{"formula": "alpha-germanium(II) selenide", "case": "C interstitial", "xc": "G0W0 from r2SCAN + r2SCAN+rVV10 relaxation energies", "remark": "a lower state may be missing; not converged with the cell's size; a charge may not be stable; not checked against measurements", "transition level above valence band (+1/0) [eV]": 0.40}
{"formula": "cubic elemental silicon (Si)", "sg": "Fd-3m", "case": "Zn_i at the interstitial-type Frank partial, Burgers vector 1/3⟨111⟩, line along ⟨110⟩, fault plane (111), core structure: 5/7 ring, with every atom fourfold, one defect per 15.4 Å of line", "xc": "HSE06 on r2SCAN geometries", "remark": "not checked against measurements", "most stable charge state (at the core, Fermi level at mid-gap) [e]": 0.00, "most stable charge state (in the bulk, Fermi level at mid-gap) [e]": 1, "transition level above the bulk valence band (+1/0, at the core) [eV]": 0.30, "transition level above the bulk valence band (+2/+1, in the bulk) [eV]": 0.34, "transition level above the bulk valence band (+1/0, in the bulk) [eV]": 0.74}
{"formula": "the aqueous cleavage of the Ge-Si bond of Ge(SiH3)(OH)2-SiH3 (a cluster model of SiGe) by HF2⁻ with NH4⁺", "case": "3 further explicit waters, etchant at 1 mol/L, its parts already together, associative path", "xc": "LC-ωPBE-D3(BJ)/SMD//B3LYP-D4", "remark": "this method missed its lab check", "Gibbs energy of the reactant complex relative to the separated reactants (25 °C) [kJ/mol]": 18.3, "Gibbs energy of the first transition state relative to the separated reactants (Ge-F forms, 25 °C) [kJ/mol]": 49.7, "Gibbs energy of the first intermediate relative to the separated reactants (adduct, 25 °C) [kJ/mol]": 34.5, "Gibbs energy of the second transition state relative to the separated reactants (Ge-Si breaks, 25 °C) [kJ/mol]": 148.1, "Gibbs energy of the second intermediate relative to the separated reactants (with the bond broken and a new group on the center, 25 °C) [kJ/mol]": 146.3, "Gibbs energy of the third transition state relative to the separated reactants (H transfer, 25 °C) [kJ/mol]": 144.3}
{"formula": "Ta", "sg": "Im-3m", "case": "dissolved Ag", "xc": "optB86b-vdW on r2SCAN geometries", "remark": "the same calculation in r2SCAN missed its lab check on differences between solutes", "equilibrium activation energy of diffusion by vacancies, from its most stable site [eV]": 3.87}